First-principles data

* MgAg3 (P63/mmc), (0001) surface, 7.1 Å film: r2SCAN+SOC (remark: doubtful: it includes the strain energy of another functional's geometry) surface energy 0.92 J/m²